Simulation summary

We ran r2SCAN on PdMgP (F-43m) and found that its bulk modulus is 102 GPa.

When an Y2Si2O7(110)/KHoS2(0001) stack is calculated with r2SCAN+rVV10 with HSE06 band edges (remark: 4f levels left out), the E_v(film) - E_v(substrate) is -4.42 eV and the E_c(film) - E_c(substrate) is -0.985 eV.

We ran r2SCAN on Ca3CdHf4O12 (R3) and found that its cell volume per atom is 13.4 Å^3/atom.

When AlF3(0001)/NaBiO3(0001) is calculated with r2SCAN+rVV10, the W_sep is 0.173 J m⁻², the minimum atom–atom distance between film and substrate is 2.45 Å and the interface dipole (ID) is -0.0232 eV.